Calculated properties

Task: estimate the r2SCAN+rVV10 result for a surface Si atom (bonded to 3 N, and to F of the adsorbate; 0.2 Å below the adsorbate-free surface's top heavy atom) beside reacted HF (split into F (on Si) and H (on N)) on bare (0001) β-Si3N4 (surface coverage 0.67 nm⁻²) (remark: the surface is metastable, as it has a lower form; other products may be lower).
Answer: length of the shortest silicon–nitrogen bond 1.70 angstrom, largest bond length d(Si–N) 1.78 angstrom and length of the Si-F bond to the adsorbed species 1.57 angstrom